We ran optB88-vdW on tetragonal AuTlSe2 (#119) and found that its volume per atom is 26.8 A^3/atom.